Simulation summary

Q: What does G0W0@ωB97X-D3(BJ)//ωB97X-D3(BJ) give for gaseous CoO(OH)2 (name: dihydroxooxocobalt) (remark: not checked against measurements)?
A: The binding energy of occupied level 19 (counted from the highest, with levels of like energy grouped) is 17.8 eV, the binding energy of occupied level 20 (counted from the highest, with levels of like energy grouped) is 17.8 eV, the binding energy of occupied level 21 (counted from the highest, with levels of like energy grouped) is 28.4 eV, the binding energy of occupied level 22 (counted from the highest, with levels of like energy grouped) is 30.1 eV, the binding energy of occupied level 23 (counted from the highest, with levels of like energy grouped) is 30.7 eV and the binding energy of occupied level 24 (counted from the highest, with levels of like energy grouped) is 31.1 eV.

Q: What does G0W0@ωB97X-D3(BJ)//ωB97X-D3(BJ) give for gaseous Ir(acac)(chd) (name: (acetylacetonato)(1,3-cyclohexadiene)iridium) (remark: not checked against measurements)?
A: The binding energy of occupied level 19 (counted from the highest, with levels of like energy grouped) is 16.3 eV, the binding energy of occupied level 20 (counted from the highest, with levels of like energy grouped) is 16.5 eV, the binding energy of occupied level 21 (counted from the highest, with levels of like energy grouped) is 17.1 eV, the binding energy of occupied level 22 (counted from the highest, with levels of like energy grouped) is 17.6 eV, the binding energy of occupied level 23 (counted from the highest, with levels of like energy grouped) is 19.2 eV and the binding energy of occupied level 24 (counted from the highest, with levels of like energy grouped) is 19.4 eV.